initially bare amorphous HfO2, then modified (added HBr: 7.5 per nm²), recoil ejection of Br from the surface, kick along the outward normal to the Br atom, which has no covalent bonds to the surface and lies 2.23 Å below the highest atom, 1.19 nm² cell at 0 K, one trajectory after a recoil of 5.44 eV by r²SCAN molecular dynamics (remark: a learned potential made the glass) => attractive force drawing Br back to the surface after 119.8 fs 0.51 eV/Å, attractive force drawing Br back to the surface after 142.3 fs 0.37 eV/Å, attractive force drawing Br back to the surface after 164.8 fs 0.27 eV/Å